## oxidation by aqueous HO₂⁻ of the Si–H bond in silicon modeled as a Si(SiH₃)₃–H cluster, 4 further explicit waters, etchant at 1 mol/L, an alternative to the lowest path found, one-step oxidation
r²SCAN-D4/SMD//B3LYP-D4 results
remark: this method missed its lab check
Δ‡G at 25 °C (greatest increase from the reactants or any preceding local minimum): 52.7 kJ mol⁻¹

## aqueous cleavage of the Ge-Si bond of GeH2-Si on an edge of a ten-atom cage cut from silicon and capped with H, as on a (100) face, with Si elsewhere (a cluster model of SiGe) by water, 3 further explicit waters, in pure water, direct path with no adduct
PBE0-D3(BJ)/SMD//B3LYP-D4 results
remark: this method missed its lab check; rough, as its top isn't a saddle; ωB97M-V's barriers for Ge and SiGe are far above those from measured etch rates
Δ‡G at 25 °C (greatest increase from the reactants or any preceding local minimum): 177.4 kJ mol⁻¹
common logarithm of the transition-state theory (TST) rate per bond per second in pure water at 25 °C: -18.3

## aqueous oxidation of the Si-Si bond of Si(NH2)3-SiH3 (a cluster model of silicon-rich nitride) by peracetic acid, 3 further explicit waters, etchant at 1 mol/L, multistep oxidation
r²SCAN-D4/SMD//B3LYP-D4 results
remark: this method missed its lab check
Δ‡G at 25 °C (greatest increase from the reactants or any preceding local minimum): 31.3 kJ mol⁻¹
log10 of the pseudo-first-order Eyring rate constant per bond in s⁻¹ at 25 °C and 1 mol/L etchant: 7.3

## the aqueous cleavage of the W-N bond of WO2(OH)-NHWO2OH (a cluster model of the oxidised surface of a nitride of W) by HCl, 3 further explicit waters, etchant at 1 mol/L, its parts already together, a path on which the metal first binds the new group
PBE0-D3(BJ)/SMD//B3LYP-D4 results
remark: this method missed its lab check; the metal has fewer neighbors than in many solids, so may react far more easily than its film; the metal may hold too few waters; ωB97M-V's barriers on metals are below measured ones; forms with a further bridge, which can be much lower, were left out
Δ‡G at 25 °C (greatest increase from the reactants or any preceding local minimum): 22.3 kJ mol⁻¹
log10 of the Eyring rate constant per bond (s⁻¹) at 25 °C and 1 M preassociated etchant: 8.9

## aqueous-phase Si–N bond scission by F⁻/NH₄⁺ in the SiN_x model cluster Si(NH₂)F₂-N(SiH₃)₂, 3 further explicit waters, etchant at 1 mol/L, its parts already together, associative path
ωB97M-V/C-PCM//B3LYP-D4 results
remark: this method missed its lab check; probably overstates the barrier, as another protonated group would leave first; counts from a minimum that may not be reached; ωB97M-V's Si-N barriers are far below those from measured etch rates
maximum Gibbs energy rise from the reactants or any on- or off-path minimum to a later transition state at 25 °C: 46.7 kJ mol⁻¹
log10 of the Eyring rate constant per bond (s⁻¹) at 25 °C and 1 M preassociated etchant: 4.6

## Zn(OH)(H₂O)₂-TeH + H₂O₂ reaction in water (Zn–Te bond oxidation, cluster model of ZnTe), 3 further explicit waters, etchant at 1 mol/L, multistep oxidation
ωB97M-V/C-PCM//B3LYP-D4 results
remark: this method missed its lab check; probably too high, as this functional overestimates saddles with a long O-O bond; the metal has fewer neighbors than in many solids, so may react far more easily than its film; the metal may hold too few waters; ωB97M-V's barriers on metals are below measured ones
Δ‡G at 25 °C (greatest increase from the reactants or any preceding local minimum): 102.4 kJ mol⁻¹
log10 of the pseudo-first-order Eyring rate constant per bond in s⁻¹ at 25 °C and 1 mol/L etchant: -5.2

## cleavage of the Ga–O bond in the Ga(OH)₂(H₂O)–OZn(OH)(H₂O)₂ cluster (a model of In, Ga, Zn or Sn oxide, e.g. IGZO or ITO) by aqueous H₃PO₄, 3 further explicit waters, etchant at 1 mol/L, an alternative to the lowest path found, a path on which the metal first binds the new group
LC-ωPBE-D3(BJ)/SMD//B3LYP-D4 results
remark: this method missed its lab check; the metal has fewer neighbors than in many solids, so may react far more easily than its film; the metal may hold too few waters; ωB97M-V's barriers on metals are below measured ones; forms with a further bridge, which can be much lower, were left out
Δ‡G at 25 °C (greatest increase from the reactants or any preceding local minimum): 52.6 kJ mol⁻¹

## NH₃-mediated hydrolytic B-O cleavage of BF₂-OSi(OH)₃ (a cluster representing borosilicate glass) in water, 3 further explicit waters, etchant at 1 mol/L, associative path
PBE0-D3(BJ)/SMD//B3LYP-D4 results
remark: this method missed its lab check; rough, as its top isn't a saddle
Δ‡G at 25 °C (greatest increase from the reactants or any preceding local minimum): 80.3 kJ mol⁻¹
log10 of the pseudo-first-order Eyring rate constant per bond in s⁻¹ at 25 °C and 1 mol/L etchant: -1.3

## HF₂⁻ attack on the Si-C bond of SiF₃-CH=CH₂ in water, a cluster model of pristine or plasma-treated low-k dielectric, 3 further explicit waters, etchant at 1 mol/L, associative path
LC-ωPBE-D3(BJ)/SMD//B3LYP-D4 results
remark: this method missed its lab check
Δ‡G at 25 °C (greatest increase from the reactants or any preceding local minimum): 86.9 kJ mol⁻¹
log10 of the pseudo-first-order Eyring rate constant per bond in s⁻¹ at 25 °C and 1 mol/L etchant: -2.4

## Ge–H bond of Ge(SiH₃)₃–H, a SiGe cluster model, cleaved by OH⁻ with N(CH₃)₄⁺ in water, 3 further explicit waters, etchant at 1 mol/L, its parts already together, an alternative to the lowest path found, associative path
ωB97M-V/SMD//B3LYP-D4 results
remark: this method missed its lab check; rough, as a constrained structure stands in for a saddle; ωB97M-V's barriers for Ge and SiGe are far above those from measured etch rates
Δ‡G at 25 °C (greatest increase from the reactants or any preceding local minimum): 123.1 kJ mol⁻¹

## HCl-mediated Zn–S bond scission in the ZnS model cluster Zn(OH)(H₂O)₂-SH in water, 3 further explicit waters, etchant at 1 mol/L, its parts already together, a path on which the metal first binds the new group
LC-ωPBE-D3(BJ)/SMD//B3LYP-D4 results
remark: this method missed its lab check; the metal has fewer neighbors than in many solids, so may react far more easily than its film; the metal may hold too few waters; ωB97M-V's barriers on metals are below measured ones
Δ‡G at 25 °C (greatest increase from the reactants or any preceding local minimum): 68.2 kJ mol⁻¹
log10 of the Eyring rate constant per bond (s⁻¹) at 25 °C and 1 M preassociated etchant: 0.8

## aqueous cleavage of the Si-O bond of Si(OH)-O at a corner of the cage Si4O6, whose other corners bear H (a cluster model of SiO2) by water (helped by H3PO4), 3 further explicit waters, etchant at 1 mol/L, associative path
ωB97M-V/SMD//B3LYP-D4 results
remark: this method missed its lab check
Δ‡G at 25 °C (greatest increase from the reactants or any preceding local minimum): 63.0 kJ mol⁻¹
log10 of the pseudo-first-order Eyring rate constant per bond in s⁻¹ at 25 °C and 1 mol/L etchant: 1.7
log10 k_Eyring (second order, per bond, k in L mol⁻¹ s⁻¹, dilute limit, 25 °C): 1.7

## the aqueous oxidation of the Si-Si bond of SiH(OSiH3)(SiH3)-SiH3 (a cluster model of silicon's native oxide) by H2SO5, 3 further explicit waters, etchant at 1 mol/L, its parts already together, multistep oxidation
ωB97M-V/SMD//B3LYP-D4 results
remark: this method missed its lab check
Δ‡G at 25 °C (greatest increase from the reactants or any preceding local minimum): 108.9 kJ mol⁻¹
log10 of the Eyring rate constant per bond (s⁻¹) at 25 °C and 1 M preassociated etchant: -6.3

## the aqueous cleavage of the Hf-O bond of HfF3-OSi(OH)3 (a cluster model of a silicate of Hf) by HCl, 3 further explicit waters, etchant at 1 mol/L, its parts already together, a path on which the metal first binds the new group
ωB97M-V/C-PCM//B3LYP-D4 results
remark: this method missed its lab check; the metal has fewer neighbors than in many solids, so may react far more easily than its film; the metal may hold too few waters; ωB97M-V's barriers on metals are below measured ones; forms with a further bridge, which can be much lower, were left out
Δ‡G at 25 °C (greatest increase from the reactants or any preceding local minimum): 43.2 kJ mol⁻¹
log10 of the Eyring rate constant per bond (s⁻¹) at 25 °C and 1 M preassociated etchant: 5.2

## the aqueous oxidation of the Si-Si bond of SiF3-Si(GeH3)3 (a cluster model of SiGe) by peracetic acid, 3 further explicit waters, etchant at 1 mol/L, multistep oxidation
LC-ωPBE-D3(BJ)/SMD//B3LYP-D4 results
remark: this method missed its lab check
Δ‡G at 25 °C (greatest increase from the reactants or any preceding local minimum): 63.8 kJ mol⁻¹
log10 of the pseudo-first-order Eyring rate constant per bond in s⁻¹ at 25 °C and 1 mol/L etchant: 1.6

## aqueous-phase rupture of the Si–O linkage by HF in zirconium silicate modeled as the cluster SiF₃-OZr(OH)₃, 3 further explicit waters, etchant at 1 mol/L, associative path
PBE0-D3(BJ)/SMD//B3LYP-D4 results
remark: this method missed its lab check; the metal has fewer neighbors than in many solids, so may react far more easily than its film; the metal may hold too few waters; forms with a further bridge, which can be much lower, were left out
Δ‡G at 25 °C (greatest increase from the reactants or any preceding local minimum): 39.4 kJ mol⁻¹
log10 of the pseudo-first-order Eyring rate constant per bond in s⁻¹ at 25 °C and 1 mol/L etchant: 5.9